Calculated properties

PBEsol run on CuAu-type InGaAs₂ finished: lattice constant a = 4.148 Å, lattice constant c = 5.904 Å, density = 5.465 g/cm³, mean distance to the nearest neighbour = 2.514 Å